Calculated properties

formula  space group  case  functional  remark  result
Y2HfRh2  P4/mbm  neutral Hf vacancy (V_Hf), 30-atom simulation cell  MS2  -  density of states N(E) averaged over approximately EF ± 0.4 eV 0.724 states/eV per atom
LaRhSiN  P4/nmm  neutral Si on the Rh site (Si_Rh), vs. pure elements, 32 atoms/cell  r²SCAN  -  E_form 2.22 eV
Ta3W2C5  Immm  (010) slab, film thickness 8.8 Å  PBEsol  -  density of states N(E) averaged over approximately EF ± 0.2 eV 0.419 states/eV per atom
Cd3Zn2SeTe4  Imm2  -  Stillinger-Weber (force field)  -  lowest optical phonon frequency at Γ (imaginary shown as negative) 41.57 cm⁻¹
FeCo4Ni7  P-1  (001) slab, film thickness 12.0 Å  r²SCAN  -  surface energy σ 2.27 J m⁻²
Mg3SeTe2  Cc  (010) slab, film thickness 6.7 Å  HSE06  -  calculated VBM–CBM gap 3.14 eV
Sr2CuCrO3S  P4/nmm  -  HSE06  -  magnetic moment per atom 0.38 μ_B/atom
CsCdCl2Br  P4/mmm  neutral Cs vacancy (V_Cs), 40-atom simulation cell  HLE17  doubtful  net spin magnetization integrated over the cell 1.063 Bohr magnetons
ZrNbCN  P3m1  neutral N self-interstitial (N_i), vs. pure elements, 36 atoms/cell  PET-MAD-S 1.6 (machine-learned potential)  -  E_form 2.90 eV
PdTeI  P42/mmc  -  WC  -  density of states N(E) averaged over approximately EF ± 0.4 eV 0.518 states/eV per atom
Sc2Ru3Al  Cmmm  (100) slab, film thickness 10.8 Å  WC  doubtful: it includes the strain energy of another functional's geometry  surface energy σ 2.21 J m⁻²
Mo2S2SeTe  Pm  -  r2SCAN+D3(BJ)  -  directional harmonic mean hole mass ⟨1/mh*⟩⁻¹ 1.068 mₑ